First-principles data

non-crystalline SiO$_{2}$ with 4.1 F atoms per square nanometre, etch step (*O)3SiF + Cl2(g) → (*O)2SiClF + *OCl (Cl2 breaking the Si-O back bond), Si site with initial d(Si–F) = 1.56 Å and d(Si–O) = 1.61, 1.62, 1.63 Å, 1.45 nm² supercell
functional: r2SCAN+rVV10
remark: one patch of a glass that a learned potential made; one site of one small amorphous model; the surface is metastable, as it has a lower form
Bader charge of the reacting Si atom at the transition state: 3.30 e
Bader charge of the reacting O atom at the transition state: -1.26 e